DFT results

the reaction AlCl2* → AlCl* + Cl* on Mo(110)
functional: harmonic transition-state theory on rev-vdW-DF2
remark: this method missed its lab check on barriers
log10(kf/s⁻¹) at 200 °C: 12.3
log10(kf/s⁻¹) at 300 °C: 12.3
log10(kf/s⁻¹) at 400 °C: 12.3
log10(k_rev/s⁻¹) at 300 °C, per site at unit coverages: 6.4

loss of one N atom from adsorbed NHN to the Ir(111) surface, leaving NH* and N*
functional: harmonic transition-state theory on rev-vdW-DF2
remark: this method missed its lab check on barriers
log10(kf/s⁻¹) at 200 °C: 0.9
log10(kf/s⁻¹) at 300 °C: 3.0
log10(kf/s⁻¹) at 400 °C: 4.5
log10(k_rev/s⁻¹) at 300 °C, per site at unit coverages: -7.8

reaction RuCp2* + O* → Ru(Cp)* + cyclo[CH(O)CHCHCHCH]* on Ru(10-11)
functional: harmonic transition-state theory on rev-vdW-DF2
remark: this method missed its lab check on barriers; the path may rise further; only an estimate, as no saddle converged
log10 of the forward rate constant in site⁻¹ s⁻¹ at 200 °C and unit coverages: 0.1
log10 of the forward rate constant in site⁻¹ s⁻¹ at 300 °C and unit coverages: 2.2
log10 of the forward rate constant in site⁻¹ s⁻¹ at 400 °C and unit coverages: 3.7
log10(k_rev/s⁻¹) at 300 °C, per site at unit coverages: -12.8

the reaction Pt(acac)* + H* → Pt* + Hacac* on Pt(111), Hacac: acetylacetone (enol), acac: acetylacetonate
functional: harmonic transition-state theory on optB88-vdW//rev-vdW-DF2
remark: the same calculation in rev-vdW-DF2 missed its lab check on barriers; the saddle is only one stage's, and another may be higher; DFT didn't follow the whole path
log10 of the forward rate constant in site⁻¹ s⁻¹ at 200 °C and unit coverages: 4.7
log10 of the forward rate constant in site⁻¹ s⁻¹ at 300 °C and unit coverages: 5.8
log10 of the forward rate constant in site⁻¹ s⁻¹ at 400 °C and unit coverages: 6.6
log10(k_rev/s⁻¹) at 300 °C, per site at unit coverages: 11.6

the reaction COOH* → COH* + O* on Rh(111)
functional: harmonic transition-state theory on r2SCAN+rVV10//rev-vdW-DF2
remark: the same calculation in rev-vdW-DF2 missed its lab check on barriers; the slab's lower magnetic state isn't used
log10(kf/s⁻¹) at 200 °C: -3.4
log10(kf/s⁻¹) at 300 °C: -0.6
log10(kf/s⁻¹) at 400 °C: 1.4
log10(k_rev/s⁻¹) at 300 °C, per site at unit coverages: -2.5

CH3CH(CH3)N(a) → CH3C(CH3)N(a) + H(a) on the Al-terminated (001) face of θ-CuAl2
functional: harmonic transition-state theory on RPBE//rev-vdW-DF2
log10(kf/s⁻¹) at 200 °C: 2.9
log10(kf/s⁻¹) at 300 °C: 4.6
log10(kf/s⁻¹) at 400 °C: 5.9
log10(k_rev/s⁻¹) at 300 °C, per site at unit coverages: 11.7

Al(CH3)Cl2* fragmentation step giving AlCl2* + CH3* on an Ni(111) slab
functional: harmonic transition-state theory on rev-vdW-DF2
remark: this method missed its lab check on barriers; a bond is so stretched that an adsorbate may be little more than its pieces; no saddle, as the path falls straight to the products
log10(kf/s⁻¹) at 200 °C: 9.8
log10(kf/s⁻¹) at 300 °C: 10.1
log10(kf/s⁻¹) at 400 °C: 10.4

reaction Al(CH3CH(CH2)CH3)3F* + TiF3* → Al(CH3CH(CH2)CH3)2F* + Ti(CH3CH(CH2)CH3)F3* on Al-terminated γ-TiAl(110)
functional: harmonic transition-state theory on rev-vdW-DF2
remark: this method missed its lab check on barriers
log10 of the forward rate constant in site⁻¹ s⁻¹ at 200 °C and unit coverages: 8.5
log10 of the forward rate constant in site⁻¹ s⁻¹ at 300 °C and unit coverages: 9.2
log10 of the forward rate constant in site⁻¹ s⁻¹ at 400 °C and unit coverages: 9.7
log10(k_rev/s⁻¹) at 300 °C, per site at unit coverages: 3.2

CH3N(CH2)CH2C(CH3)(O)O* fragmentation step giving CH3N(CH2)CH2* + CH3C(O)O* on an Cu(111) slab
functional: harmonic transition-state theory on r2SCAN+rVV10//rev-vdW-DF2
remark: the same calculation in rev-vdW-DF2 missed its lab check on barriers
log10(kf/s⁻¹) at 200 °C: 6.9
log10(kf/s⁻¹) at 300 °C: 8.2
log10(kf/s⁻¹) at 400 °C: 9.1
log10(k_rev/s⁻¹) at 300 °C, per site at unit coverages: 2.4

surface decomposition of SiH2Br* to SiHBr* + H* on the Si termination of TiSi2(111) in the C54 phase
functional: harmonic transition-state theory on RPBE//rev-vdW-DF2
log10(kf/s⁻¹) at 200 °C: 11.0
log10(kf/s⁻¹) at 300 °C: 11.3
log10(kf/s⁻¹) at 400 °C: 11.5
log10(k_rev/s⁻¹) at 300 °C, per site at unit coverages: 9.5

the reaction Al(acac)Cl* → AlCl* + acac* on Al/Rh-terminated RhAl(110), acac: acetylacetonate
functional: harmonic transition-state theory on RPBE//rev-vdW-DF2
remark: no saddle was found on the path
log10(kf/s⁻¹) at 200 °C: 7.6
log10(kf/s⁻¹) at 300 °C: 8.9
log10(kf/s⁻¹) at 400 °C: 9.8
log10(k_rev/s⁻¹) at 300 °C, per site at unit coverages: 13.1

the reaction SiCl2F* → SiClF* + Cl* on Ni/Si-terminated NiSi(111)
functional: harmonic transition-state theory on optB88-vdW//rev-vdW-DF2
remark: the same calculation in rev-vdW-DF2 missed its lab check on barriers
log10(kf/s⁻¹) at 200 °C: 9.9
log10(kf/s⁻¹) at 300 °C: 10.4
log10(kf/s⁻¹) at 400 °C: 10.8
log10(k_rev/s⁻¹) at 300 °C, per site at unit coverages: 5.9

splitting of chemisorbed CH2C into adsorbed CHC and a hydrogen adatom on Si-terminated MoSi2(112) with the tetragonal structure
functional: harmonic transition-state theory on r2SCAN+rVV10//rev-vdW-DF2
remark: the same calculation in rev-vdW-DF2 missed its lab check on barriers; the surface itself rearranges
log10(kf/s⁻¹) at 200 °C: -2.1
log10(kf/s⁻¹) at 300 °C: 0.6
log10(kf/s⁻¹) at 400 °C: 2.5